{"formula": "W2Se3S", "case": "sheet, +0.5% biaxial strain in its plane", "xc": "PBEsol", "average distance from each atom to its closest neighbor [Å]": 2.463, "thickness t measured between outermost atomic centres [Å]": 3.386, "shortest center-to-vertex distance in the S coordination polyhedron [Å]": 2.399, "longest S bond length in the first coordination shell [Å]": 2.406}
{"formula": "lead(II) zirconate (PbZrO3)", "sg": "No. 221", "case": "in the unit cell of PbTiO3", "xc": "PBEsol", "average distance from each atom to its closest neighbor [Å]": 2.121, "average Zr-site bond length (6 nearest neighbors) [Å]": 1.959}
{"formula": "phosphorus(III) bromide (PBr3)", "sg": "No. 173", "case": "+1% (0001) biaxial strain, out-of-plane dimension fixed", "xc": "r2SCAN+D3(BJ)", "average distance from each atom to its closest neighbor [Å]": 2.237, "shortest center-to-vertex distance in the Br coordination polyhedron [Å]": 2.237, "longest Br bond length in the first coordination shell [Å]": 2.237}
{"formula": "ZrWB4", "sg": "No. 187", "case": "[1-100], [0001] shear strain component = +1.8%", "xc": "PBE", "average distance from each atom to its closest neighbor [Å]": 1.979, "shortest center-to-vertex distance in the B coordination polyhedron [Å]": 1.770, "longest B bond length in the first coordination shell [Å]": 1.866}
{"formula": "WPI", "case": "2D sheet, under an in-plane biaxial strain of +3%", "xc": "PBE", "average distance from each atom to its closest neighbor [Å]": 2.587, "thickness t measured between outermost atomic centres [Å]": 3.368, "shortest center-to-vertex distance in the W coordination polyhedron [Å]": 2.427, "longest W bond length in the first coordination shell [Å]": 2.427}
{"formula": "ordered Sr0.5Ca0.5PbO3", "sg": "No. 121", "case": "in the unit cell of SrCaSn2O6", "xc": "LDA", "average distance from each atom to its closest neighbor [Å]": 2.122, "average Pb-site bond length (6 nearest neighbors) [Å]": 2.060}
{"formula": "ScTlMo2O8", "sg": "P-3m1", "case": "+2.4% uniaxial strain along [0001], other dimensions held", "xc": "PBEsol", "average distance from each atom to its closest neighbor [Å]": 1.891, "shortest center-to-vertex distance in the Mo coordination polyhedron [Å]": 1.726, "longest Mo bond length in the first coordination shell [Å]": 1.783}
{"formula": "Co6PdGaN2", "sg": "P4/mmm", "case": "+4.5% shear strain between [110] and [001]", "xc": "PBEsol", "average distance from each atom to its closest neighbor [Å]": 1.998, "shortest center-to-vertex distance in the Ga coordination polyhedron [Å]": 2.527, "longest Ga bond length in the first coordination shell [Å]": 2.625}
{"formula": "BaMg2Bi2", "sg": "No. 164", "case": "uniaxial strain ∥ [0001]: +2.4%, transverse dimensions constant", "xc": "LDA", "average distance from each atom to its closest neighbor [Å]": 3.056, "shortest center-to-vertex distance in the Bi coordination polyhedron [Å]": 2.934, "longest Bi bond length in the first coordination shell [Å]": 2.964}
{"formula": "SnFeH2", "sg": "No. 65", "case": "in the unit cell of TiFeH2", "xc": "PBEsol", "remark": "doubtful", "average distance from each atom to its closest neighbor [Å]": 1.798, "average Sn-site bond length (7 nearest neighbors) [Å]": 2.038}
{"formula": "TiRuO4", "sg": "No. 65", "case": "+3% (100) biaxial strain, out-of-plane dimension fixed", "xc": "PBE", "average distance from each atom to its closest neighbor [Å]": 2.002, "shortest center-to-vertex distance in the O coordination polyhedron [Å]": 1.978, "longest O bond length in the first coordination shell [Å]": 2.096}
{"formula": "GeSe", "case": "sheet, +6% biaxial strain in its plane", "xc": "PBE", "average distance from each atom to its closest neighbor [Å]": 2.523, "thickness t measured between outermost atomic centres [Å]": 2.464, "shortest center-to-vertex distance in the Se coordination polyhedron [Å]": 2.523, "longest Se bond length in the first coordination shell [Å]": 2.707}
{"formula": "NbMoTe4", "case": "2D sheet", "xc": "PBE", "average distance from each atom to its closest neighbor [Å]": 2.752, "thickness t measured between outermost atomic centres [Å]": 3.815, "unit-cell edge length a [Å]": 3.591, "unit cell dimension b [Å]": 6.208, "average Nb-site bond length (6 nearest neighbors) [Å]": 2.800}
{"formula": "LiCuBr2", "sg": "No. 123", "case": "in the unit cell of LiCuCl2", "xc": "PBE", "average distance from each atom to its closest neighbor [Å]": 2.570, "average Br-site bond length (6 nearest neighbors) [Å]": 2.572}
{"formula": "HfNb4N5", "sg": "I4/m", "case": "+1.5% shear strain between [001] and [100]", "xc": "PBE", "average distance from each atom to its closest neighbor [Å]": 2.184, "shortest center-to-vertex distance in the N coordination polyhedron [Å]": 2.183, "longest N bond length in the first coordination shell [Å]": 2.354}
{"formula": "CaHgCl4", "case": "2D sheet", "xc": "PBE", "average distance from each atom to its closest neighbor [Å]": 2.740, "thickness t measured between outermost atomic centres [Å]": 2.878, "unit-cell edge length a [Å]": 4.077, "unit cell dimension b [Å]": 6.991, "average Hg-site bond length (6 nearest neighbors) [Å]": 2.737}
{"formula": "VFe6Co5", "sg": "No. 65", "case": "[100], [010] shear strain component = +6.75%", "xc": "PBE", "remark": "doubtful", "average distance from each atom to its closest neighbor [Å]": 2.420, "shortest center-to-vertex distance in the Co coordination polyhedron [Å]": 2.415, "longest Co bond length in the first coordination shell [Å]": 2.537}
{"formula": "Mo3ReS8", "sg": "No. 25", "case": "-3% (010) biaxial strain, out-of-plane dimension fixed", "xc": "r2SCAN+D3(BJ)", "average distance from each atom to its closest neighbor [Å]": 2.377, "shortest center-to-vertex distance in the Mo coordination polyhedron [Å]": 2.379, "longest Mo bond length in the first coordination shell [Å]": 2.419}
{"formula": "TaW2Mo2C5", "sg": "No. 156", "case": "[1-100], [0001] shear strain component = +4.5%", "xc": "PBE", "average distance from each atom to its closest neighbor [Å]": 2.164, "shortest center-to-vertex distance in the Mo coordination polyhedron [Å]": 2.135, "longest Mo bond length in the first coordination shell [Å]": 2.269}
{"formula": "Sc2GaN3", "sg": "No. 139", "case": "in the unit cell of Sc2InN3", "xc": "LDA", "average distance from each atom to its closest neighbor [Å]": 2.212, "average Ga-site bond length (6 nearest neighbors) [Å]": 2.237}
{"formula": "ordered W0.5Mo0.5S2", "case": "2D sheet, under an in-plane biaxial strain of -0.75%", "xc": "PBE", "average distance from each atom to its closest neighbor [Å]": 2.409, "thickness t measured between outermost atomic centres [Å]": 3.150, "shortest center-to-vertex distance in the W coordination polyhedron [Å]": 2.407, "longest W bond length in the first coordination shell [Å]": 2.413}
{"formula": "Ga2CO", "sg": "No. 187", "case": "in the unit cell of Al2CO", "xc": "LDA", "average distance from each atom to its closest neighbor [Å]": 1.973, "average Ga-site bond length (5 nearest neighbors) [Å]": 1.989}
{"formula": "Ca3PCl3", "sg": "Pm-3m", "case": "+1.2% shear strain between [110] and [001]", "xc": "PBEsol", "average distance from each atom to its closest neighbor [Å]": 2.813, "shortest center-to-vertex distance in the Cl coordination polyhedron [Å]": 2.813, "longest Cl bond length in the first coordination shell [Å]": 2.813}
{"formula": "InGaO3", "sg": "No. 194", "case": "in the unit cell of LuGaO3", "xc": "PBE", "average distance from each atom to its closest neighbor [Å]": 2.021, "average In-site bond length (6 nearest neighbors) [Å]": 2.245}